We ran DFT-PBEsol on the Nb$_{6}$WRh (100) surface (space group I4/mmm, tetragonal) (slab thickness = 9.1 Å) and found that its work function is 4.44 eV. When Cu$_{3}$SiTe$_{4}$ (space group I$\bar{4}$2m, tetragonal) is calculated with DFT-PBEsol, the mean density of states in a window of roughly ±0.4 eV centred on E$_{F}$ is 0.419 states/eV per atom. When Si$_{8}$Ge$_{3}$Sn$_{5}$ (space group P1, triclinic) is calculated with DFT-r2SCAN, the lattice parameter along the a axis is 4.126 Å, the cell length b is 9.224 Å and the length of lattice vector c is 10.88 Å. When silver-site zirconium (5-fold site) in Ag$_{6}$SiSO$_{8}$ (space group I4$_{1}$/amd, tetragonal) (substituted fraction x = 1/12) is calculated with DFT-r2SCAN, the substitution energy is -4.38 eV. When Zr$_{2}$SiGeO$_{8}$ (space group I$\bar{4}$m2, tetragonal) is calculated with DFT-HSE06, the bulk modulus is 221 GPa. When tungsten-site molybdenum in ZrWCoSi$_{2}$ (space group I$\bar{4}$m2, tetragonal) (substituted fraction x = 1/5) is calculated with DFT-r2SCAN, the mean density of states in a window of roughly ±0.4 eV centred on E$_{F}$ is 0.623 states/eV per atom, the spin polarization near E$_{F}$ is -13.52 %, the net spin magnetic moment per cell is 10.63 μB and the highest spin moment of any atom is 1.567 μB. When FeCoSi (space group Pnma, orthorhombic) is calculated with PBEsol+DMFT, the long-time d-shell moment in the paramagnet (maximum over sites) is 0.810 μB and the largest instantaneous d-shell moment m$_{inst}$ is 1.861 μB. We ran r²SCAN+SOC on the neutral germanium self-interstitial in CaRh$_{2}$Ge$_{2}$ (space group I4/mmm, tetragonal) (25-site supercell) and found that its mean density of states in a window of roughly ±0.4 eV centred on E$_{F}$ is 0.396 states/eV per atom. We ran DFT-r2SCAN on the ScCuSnSe$_{2}$Te (010) surface (space group Cmcm, orthorhombic) (slab thickness = 13.4 Å) and found that its ionisation energy is 4.12 eV. We ran HISS on dugganite-type Pb$_{3}$Zn$_{3}$V$_{2}$TeO$_{14}$ and found that its computed largest eigenvalue gap in the neighborhood of the Fermi level is 4.807 eV and its computed highest occupied to lowest unoccupied eigenvalue gap is 4.807 eV. In the lab, it shows a band gap of 3.68 eV (trigonal). We ran BEEF-vdW on tin-site arsenic in La$_{5}$AuSn$_{2}$ (space group Pbam, orthorhombic) (substituted fraction x = 1/8) and found that its mean density of states in a window of roughly ±0.4 eV centred on E$_{F}$ is 1.158 states/eV per atom. When lanthanum-site zirconium in La$_{3}$HfSb$_{5}$ (space group P6$_{3}$/mcm, hexagonal) (substituted fraction x = 1/12) is calculated with MACE-MPA-0 (machine-learned potential), the substitution energy is 1.99 eV. We ran DFT-PBEsol on silicon-site molybdenum in Ba$_{3}$SiO$_{5}$ (tribarium silicate) (space group I4/mcm, tetragonal) (substituted fraction x = 1/4) and found that its substitution energy is 5.57 eV. We ran HISS on H$_{2}$InPO$_{5}$ (space group P$\bar{1}$, triclinic) and found that its computed direct band gap is 6.832 eV. When arsenic-site lead in a sheet of AsP$_{3}$ (substituted fraction x = 1/12) is calculated with DFT-PBEsol, the net spin magnetic moment per cell is 1 μB and the highest spin moment of any atom is 0.123 μB. When tantalum-site hafnium (site 2 of 2) in Ta$_{4}$TiC$_{5}$ (space group R$\bar{3}$m, rhombohedral) (substituted fraction x = 1/16) is calculated with r²SCAN+SOC, the mean density of states in a window of roughly ±0.4 eV centred on E$_{F}$ is 0.294 states/eV per atom.